amorphous indium-zinc oxide (1:2 In:Zn), H atom (neighbours Zn at 1.68 Å (which has 3 O), In at 1.87 Å (4 O), Zn at 1.97 Å (4 O); nearest O at 2.46 and 2.52 Å) at an O vacancy holding one H (charge +1; as H on metal; the missing O was bonded to 1 In and 3 Zn; nearest metals Zn at 1.7 Å, In at 1.9 Å, Zn at 2.2 Å, Zn at 2.7 Å and In at 3.3 Å) by r2SCAN meta-GGA (remark: such values missed their lab check, which had only other elements; a learned potential made the glass; the sign means little, as η is near 1) -> ²H quadrupolar coupling constant (C_Q) 0.050 MHz, η (EFG) 0.98
amorphous In-Zn oxide (In:Zn = 1:5), H atom (neighbours Zn at 1.69 Å (which has 3 O), Zn at 1.72 Å (3 O); nearest O at 2.87 and 2.95 Å) at an O vacancy holding one H (charge +1; as H on metal; the missing O was bonded to 1 In and 3 Zn; nearest metals Zn at 2.0 Å, Zn at 2.2 Å, In at 2.6 Å, Zn at 2.7 Å and Zn at 3.2 Å) by HSE06 on r²SCAN geometries (remark: such values missed their lab check, which had only other elements; a learned potential made the glass) -> ²H quadrupolar coupling constant (C_Q) 0.050 MHz, η (EFG) 0.61
amorphous gallium-zinc oxide (1:1 Ga:Zn), H atom (neighbours Zn at 1.65 Å (which has 3 O), Ga at 1.78 Å (4 O); nearest O at 2.52 and 2.53 Å) at an O vacancy holding one H (charge +1; as H on metal; the missing O was bonded to 1 Ga and 2 Zn; nearest metals Zn at 2.0 Å, Ga at 2.1 Å, Zn at 2.3 Å, Ga at 2.9 Å and Ga at 3.2 Å) by r2SCAN meta-GGA (remark: such values missed their lab check, which had only other elements; a learned potential made the glass) -> ²H quadrupolar coupling constant (C_Q) 0.064 MHz, η (EFG) 0.32
amorphous gallium-zinc oxide (1:2 Ga:Zn), H atom (neighbours Ga at 1.54 Å (which has 3 O); nearest O at 2.77 and 2.82 Å) at an O vacancy holding one H (charge -1; as H on metal; the missing O was bonded to 3 Ga; nearest metals Ga at 1.5 Å, Ga at 1.9 Å, Ga at 2.0 Å, Zn at 2.5 Å and Zn at 3.4 Å) by r2SCAN meta-GGA (remark: such values missed their lab check, which had only other elements; a learned potential made the glass; it may ionize in a larger cell; metals trap two of the electrons, and in HSE06 such forms are almost never as stable as charge +1) -> ²H quadrupolar coupling constant (C_Q) 0.078 MHz, η (EFG) 0.01
amorphous In-Ga-Zn oxide (In:Ga:Zn = 1:1:4), H atom (neighbours Zn at 1.62 Å (which has 3 O), Zn at 1.69 Å (4 O); nearest O at 2.72 and 2.80 Å) at an O vacancy holding one H (charge -1; as H on metal; the missing O was bonded to 1 Ga and 2 Zn; nearest metals Ga at 1.6 Å, Zn at 1.7 Å, Zn at 2.3 Å, Zn at 3.1 Å and Zn at 3.2 Å) by HSE06 on r²SCAN geometries (remark: such values missed their lab check, which had only other elements; a learned potential made the glass; metals trap two of the electrons, and in HSE06 such forms are almost never as stable as charge +1) -> ²H quadrupolar coupling constant (C_Q) 0.081 MHz, η (EFG) 0.28
amorphous indium-gallium oxide (1:1 In:Ga), H atom (of a hydroxyl; nearest O at 0.973 and 1.80 Å; its O has In at 2.11 Å (which has 5 O), In at 2.12 Å (6 O)) at interstitial H (charge +1; as a hydroxyl; nearest metals In at 2.7 Å, In at 2.7 Å, In at 2.8 Å, Ga at 3.0 Å and Ga at 3.4 Å) by LAK on r²SCAN geometries (remark: such values missed their lab check, which had only other elements; a learned potential made the glass) -> ²H quadrupolar coupling constant (C_Q) 0.264 MHz, η (EFG) 0.07
amorphous In-Ga oxide (In:Ga = 2:1), H atom (neighbours Ga at 1.75 Å (which has 5 O), Ga at 1.79 Å (3 O); nearest O at 2.43 and 2.50 Å) at an O vacancy holding one H (charge -1; as H on metal; the missing O was bonded to 2 In and 1 Ga; nearest metals Ga at 1.5 Å, In at 2.0 Å, In at 2.6 Å, In at 3.2 Å and Ga at 3.2 Å) by r2SCAN meta-GGA (remark: such values missed their lab check, which had only other elements; a learned potential made the glass; it may ionize in a larger cell; metals trap two of the electrons, and in HSE06 such forms are almost never as stable as charge +1) -> ²H quadrupolar coupling constant (C_Q) 0.064 MHz, η (EFG) 0.18
amorphous indium-gallium oxide (1:2 In:Ga), H atom (of a hydroxyl; nearest O at 0.973 and 1.99 Å; its O has Ga at 1.85 Å (which has 4 O), In at 2.25 Å (4 O)) at interstitial H (charge -1; as a hydroxyl; nearest metals Ga at 2.5 Å, Ga at 2.6 Å, In at 2.7 Å, In at 3.2 Å and Ga at 3.2 Å) by HSE06 on r²SCAN geometries (remark: such values missed their lab check, which had only other elements; a learned potential made the glass; metals trap two of the electrons, and in HSE06 such forms are almost never as stable as charge +1) -> ²H quadrupolar coupling constant (C_Q) 0.274 MHz, η (EFG) 0.05
amorphous indium-zinc oxide (1:1 In:Zn), H atom (neighbours Zn at 1.66 Å (which has 3 O), Zn at 1.81 Å (3 O); nearest O at 2.36 and 2.55 Å) at an O vacancy with one H 2.2 Å away (charge -1; as H on metal; the missing O was bonded to 2 In and 1 Zn; the metals nearest to the vacant site are Zn at 1.7 Å, In at 1.7 Å, In at 1.9 Å, Zn at 3.1 Å and Zn at 3.5 Å) by r2SCAN meta-GGA (remark: such values missed their lab check, which had only other elements; a learned potential made the glass; it may ionize in a larger cell; metals trap two of the electrons, and in HSE06 such forms are almost never as stable as charge +1) -> ²H quadrupolar coupling constant (C_Q) 0.068 MHz, η (EFG) 0.11
amorphous indium gallium zinc oxide with an atomic ratio of In:Ga:Zn = 2:1:3, H atom (of a hydroxyl; nearest O at 0.996 and 1.66 Å; its O has Zn at 1.94 Å (which has 4 O), Zn at 2.08 Å (4 O), Zn at 2.26 Å (5 O)) at interstitial H (charge -1; as a hydroxyl; nearest metals Zn at 2.3 Å, Zn at 2.3 Å, Zn at 2.5 Å, Zn at 2.6 Å and Zn at 2.8 Å) by LAK on r²SCAN geometries (remark: such values missed their lab check, which had only other elements; a learned potential made the glass; metals trap two of the electrons, and in HSE06 such forms are almost never as stable as charge +1; includes a lasting rearrangement of the glass) -> ²H quadrupolar coupling constant (C_Q) 0.202 MHz, η (EFG) 0.10
amorphous indium gallium zinc oxide with an atomic ratio of In:Ga:Zn = 2:3:1, H atom (neighbours Zn at 1.65 Å (which has 3 O), Zn at 1.68 Å (3 O); nearest O at 2.54 and 2.79 Å) at an O vacancy holding one H (charge +1; as H on metal; the missing O was bonded to 1 In, 1 Ga and 2 Zn; nearest metals Zn at 1.9 Å, Zn at 2.0 Å, Ga at 2.1 Å, In at 2.4 Å and In at 3.3 Å) by r2SCAN meta-GGA (remark: such values missed their lab check, which had only other elements; a learned potential made the glass; the sign means little, as η is near 1) -> ²H quadrupolar coupling constant (C_Q) -0.042 MHz, η (EFG) 0.94
amorphous indium-zinc oxide (1:3 In:Zn), H atom (neighbours Zn at 1.59 Å (which has 2 O), Zn at 1.89 Å (4 O); nearest O at 2.38 and 2.69 Å) at an O vacancy holding two H (charge 0; as two H on metals; the missing O was bonded to 4 Zn; nearest metals Zn at 1.7 Å, Zn at 2.0 Å, Zn at 2.5 Å, Zn at 3.1 Å and Zn at 3.4 Å) by LAK on r²SCAN geometries (remark: such values missed their lab check, which had only other elements; a learned potential made the glass; includes a lasting rearrangement of the glass) -> ²H quadrupolar coupling constant (C_Q) 0.070 MHz, η (EFG) 0.20
amorphous gallium-zinc oxide (1:5 Ga:Zn), H atom (of a hydroxyl; nearest O at 0.970 and 2.86 Å; its O has Zn at 2.06 Å (which has 4 O), Zn at 2.14 Å (5 O), Ga at 2.15 Å (5 O)) at interstitial H (charge +1; as a hydroxyl; nearest metals Zn at 2.5 Å, Zn at 2.5 Å, Ga at 2.7 Å, Zn at 2.9 Å and Zn at 3.3 Å) by HSE06 on r²SCAN geometries (remark: such values missed their lab check, which had only other elements; a learned potential made the glass) -> ²H quadrupolar coupling constant (C_Q) 0.297 MHz, η (EFG) 0.02
amorphous indium gallium zinc oxide with an atomic ratio of In:Ga:Zn = 5:1:6, H atom (of a hydroxyl; nearest O at 0.991 and 1.85 Å; its O has In at 2.12 Å (which has 5 O), In at 2.14 Å (5 O), In at 2.63 Å (6 O)) at interstitial H (charge +1; as a hydroxyl; nearest metals Ga at 2.6 Å, In at 2.7 Å, In at 2.8 Å, In at 2.9 Å and Zn at 3.3 Å) by LAK on r²SCAN geometries (remark: such values missed their lab check, which had only other elements; a learned potential made the glass) -> ²H quadrupolar coupling constant (C_Q) 0.219 MHz, η (EFG) 0.04
amorphous gallium-zinc oxide (5:1 Ga:Zn), H atom (of a hydroxyl; nearest O at 1.005 and 1.61 Å; its O has Ga at 1.96 Å (which has 5 O), Ga at 1.97 Å (5 O)) at interstitial H (charge +1; as a hydroxyl; nearest metals Ga at 2.3 Å, Ga at 2.4 Å, Ga at 2.5 Å, Ga at 2.6 Å and Ga at 3.4 Å) by HSE06 on r²SCAN geometries (remark: such values missed their lab check, which had only other elements; a learned potential made the glass; includes a lasting rearrangement of the glass) -> ²H quadrupolar coupling constant (C_Q) 0.179 MHz, η (EFG) 0.19
glassy InGaZnO4, H atom (neighbours Zn at 1.61 Å (which has 2 O), Zn at 1.65 Å (3 O); nearest O at 2.50 and 2.52 Å) at an O vacancy holding one H (charge -1; as H on metal; the missing O was bonded to 2 In and 2 Zn; nearest metals Zn at 1.8 Å, Zn at 2.0 Å, In at 2.1 Å, In at 2.6 Å and Zn at 3.8 Å) by HSE06 on r²SCAN geometries (remark: such values missed their lab check, which had only other elements; a learned potential made the glass; it may ionize in a larger cell; metals trap two of the electrons, and in HSE06 such forms are almost never as stable as charge +1) -> ²H quadrupolar coupling constant (C_Q) 0.094 MHz, η (EFG) 0.12